DFT results

Formula & Space group & Functional & Equilibrium volume V$_{0}$ within the random phase approximation (RPA) [A^3/atom] \\
\hline
LiY$_{2}$TlO & P4/mmm, no. 123 & the RPA on the volume (on r2SCAN's orbitals) & 19.15 \\